First-principles data

| compound | space group | method | conduction-band effective mass [m_0] |
|---|---|---|---|
| V2O5H | C2/m | r2SCAN+U | 1.50 |
| In4MgS7 | P-3m1 | r2SCAN+rVV10 | 0.45 |
| C15H12BrClN2O3 | Cc | r2SCAN+rVV10 | 2.00 |
| HgCaSrP2 | Cmc21 | r2SCAN+rVV10 | 0.22 |